Calculated properties

(110) surface of molybdenum with a 2×1 superstructure of oxygen in threefold hollows at half-monolayer coverage, surface Mo atom (bonded to O and 10 Mo, and to I of the adsorbate; 1.1 Å below the adsorbate-free surface's top heavy atom; one of 4 alike) beside reacted SiH2I2 (split into SiH2 (on O) and 2 × I (on Mo)), θ = 0.89 nm⁻² | r2SCAN ΔSCF on r2SCAN+rVV10 geometries (remark: its lab check passed, but had no case like this; other products may be lower) | core-level Mo 3d5/2 binding energy (from the Fermi level, calibrated to one measured line): 228.08 eV | core-level Mo 3d5/2 binding-energy shift (relative to the substrate's own line): 0.19 eV | initial-state part of the Mo 3d5/2 shift (relative to the substrate's own line): 0.33 eV | final-state (screening) part of the Mo 3d5/2 shift (relative to the substrate's own line): -0.14 eV
GaInO4Zn (R3m, No. 160), nitrogen in an interstitial position | HSE06 | distance from the N atom to its nearest neighbour, O (charge +3): 1.22 Å | distance from the N atom to its nearest neighbour, O (charge +2): 1.32 Å | distance from the N atom to its nearest neighbour, O (charge +1): 1.24 Å | distance from the N atom to its nearest neighbour, O (charge 0): 1.33 Å
reaction 3 Rh(CH2CHCH2)(CO)2(g) + 4 SiH4(g) → Rh3Si4(s) + 3 CH3CHCH2(g) + 6 CO(g) + 13/2 H2(g) | ωB97M(2) with measured sublimation enthalpies and rev-vdW-DF2's formation energy of the solid (remark: the same calculation in ωB97M-V missed its lab check) | reaction enthalpy at 298 K: -5.08 eV
Cu (111), bare, reaction Hf(NEtMe)4 → C12H31HfN4* + H* (by C-H scission; Hf(NEtMe)4 = tetrakis(ethylmethylamido)hafnium) at a full inhibitor layer of ethanol (bound by EtOH → C2H5O* + ½ H2; 4.7 per nm²), A = 1.48 nm² per cell | rev-vdW-DF2//r2SCAN+rVV10 (remark: not checked against measurements; the inhibitors move aside, over an unknown barrier) | reaction energy (from the separated reactants to the adsorbed products): 0.67 eV
gas-phase dissociative ionization e⁻ + Zr(CH2Ph)Cl3 → ZrCl3 + CH2Ph⁺ + 2 e⁻ | r2SCAN-D4//ωB97X-D3(BJ) (remark: not checked against measurements) | thermochemical threshold energy at 0 K: 9.88 eV
SiF4(ads) → SiF3(ads) + F(ads) on Si-terminated RhSi(011) (MnP type, axes b < a < c) | harmonic transition-state theory on optB88-vdW//rev-vdW-DF2 (remark: the same calculation in rev-vdW-DF2 missed its lab check on barriers) | log10 of the forward rate constant in s⁻¹ (200 °C): 4.2 | log10 of the forward rate constant in s⁻¹ (300 °C): 5.6 | log10 of the forward rate constant in s⁻¹ (400 °C): 6.5 | log10 of the backward rate constant in s⁻¹ (300 °C, per site at unit coverages): -2.7 | log10 of the reaction probability per collision from the gas (300 °C): -6.8
unsupported 8-cation-layer ZrO2 (100) slab cleaved from the tetragonal P42/nmc phase, planes indexed using lattice constants 3.6, 3.6, 5.2 Å, surface oxygen replaced by NH, 3 on each face of the 37 Å² cell | HSE06 on r2SCAN+rVV10 geometries (remark: not checked against measurements; it may have no barrier to the lower form; sensitive to the arrangement of H; only metastable; the k-mesh can miss a band edge) | electron affinity (from the bulk band edge, face with the higher vacuum level): 0.60 eV | electron affinity (from the bulk band edge, face with the lower vacuum level): 0.53 eV
O-deficient, In-doped monoclinic ZrO2 (P21/c), 6.25% of cation sites holding In and 1.56% of O sites empty for charge neutrality, ε_xx = ε_yy = 0% referred to the polar phase's (001) plane, this phase's own lowest-energy orientation, one SQS realization, Zr30In2O63 | LDA (remark: not checked against measurements) | computed band gap (counting any defect levels): 3.35 eV
gas-phase dissociative electron attachment e⁻ + Rh(iPr-amd)(CO) → Rh(CO)⁻ + iPr-amd, iPr-amd: N,N'-diisopropylacetamidinato | B2GP-PLYP-D3(BJ)//ωB97X-D3(BJ) (remark: not checked against measurements) | thermochemical threshold energy at 0 K: 1.93 eV
surface-fluorinated α-Al2O3(0001), 15.3 F nm⁻², reaction Al* + F* + HI(g) → AlI* + HF(g) at a top Al atom (originally bonded to 3 O and 3 F), surface area of 1.37 nm² per cell | HSE06-D3(BJ)//r2SCAN+rVV10 (remark: not checked against measurements) | reaction energy of the ligand's uptake: 1.54 eV
gaseous trisilane (Si3H8), Si atom (bonded to 2 H and 2 Si), single molecule in vacuum | PBEsol ΔSCF on r2SCAN+rVV10 geometries | core-level Si 2p3/2 binding energy (from the vacuum level, calibrated to one measured line): 106.26 eV | core-level Si 2p3/2 binding-energy shift (relative to Si bonded to 4 H in gaseous SiH4): -0.84 eV
W (Im-3m, No. 229), H_i migration, tunneling neglected, 1 bar H2, assuming a dilute solution and no compound formation | r2SCAN+rVV10 + harmonic transition-state theory on rescaled r2SCAN geometries and vibrations (remark: the same calculation in r2SCAN missed its lab check on activation energies) | log10 of the permeability in atoms/(m s) (100 °C): 3.0 | log10 of the permeability in atoms/(m s) (400 °C): 10.2 | log10 of the permeability in atoms/(m s) (800 °C): 13.6
intermediate in the aqueous cleavage of the Ge-N bond of Ge(OH)3-NH2 (a cluster model of the oxidised surface of a nitride of Ge) by HF with H3O⁺, 3 further explicit waters, etchant at 1 mol/L, its parts already together, associative path; at this point: adduct | B3LYP-D4/C-PCM | Ge-N distance (bond to the leaving group): 2.021 Å | Ge-F distance (new bond): 1.870 Å | angle between the new bond and the bond to the leaving group: 178 degrees
Si0.5Ge0.5(100)-(2×1), with one H on each dimer atom, etch step (*Ge)(*GeH)(*Si)SiH + HF(g) → (*Ge)(*GeH)(*Si)SiF + H2(g) (HF replacing H), starting geometry around one Si atom: bonds of 1.49 Å (Si-H), 2.36 Å (Si-Si), 2.40 and 2.45 Å (Si-Ge), in a cell of 1.22 nm² | transition-state theory on ωB97M-V//r2SCAN+rVV10 with a CCSD(T) cluster correction (remark: r2SCAN+rVV10 missed its lab check on barriers; one random arrangement of the alloy) | log10 of the rate of crossing the barrier in s⁻¹ (from the gas at 1 Torr, per free site, 25 °C): -20.1 | log10 of the rate of crossing the barrier in s⁻¹ (from the gas at 1 Torr, per free site, 250 °C): -10.1 | log10 of the rate of crossing the barrier in s⁻¹ (from the gas at 1 Torr, per free site, 600 °C): -4.6 | log10 of the rate constant of crossing the barrier in s⁻¹ (from the adsorbed state, 25 °C): -13.8 | log10 of the rate constant of crossing the barrier in s⁻¹ (from the adsorbed state, 250 °C): -2.7
wurtzite ZnO (P63mc), Cu on Zn's site next to interstitial H, charge +1, spin 1/2, about Cs symmetry, nucleus: O with 4 Zn at 1.97 to 1.98 Å, 5.14 Å from the atom with the most spin | HSE06 | principal ¹⁷O hyperfine value (smallest in size): -0.71 MHz | principal ¹⁷O hyperfine value (middle in size): -0.72 MHz | principal ¹⁷O hyperfine value (largest in size): -3.11 MHz | core-polarization part of the isotropic ¹⁷O hyperfine coupling: 0.60 MHz
gaseous ZrCl2(NH2)2 | PBE0-D3(BJ) | dipole moment: 3.33 D | HOMO energy: -7.86 eV | computed HOMO-LUMO gap: 6.44 eV | zero-point energy: 135.0 kJ/mol | standard entropy at 298 K: 396 J/(mol K) | harmonic wavenumber of the strongest infrared band: 492 cm-1